Ce-substituted Pca2₁ HfO2, 3.12% of cation sites, stress-free, one quasi-random Hf31CeO64 cell / LDA (remark: not checked against measurements) / calculated band gap Eg (counting any defect levels): 2.20 eV
TiO2:Al (rutile, 2 Al_Ti + 1 V_O in 8 f.u.), lowest arrangement found, (001) film at 0% biaxial strain, space group Cm / DD-PBE0 on r2SCAN+rVV10 geometries (remark: not checked against measurements) / calculated band gap Eg: 3.78 eV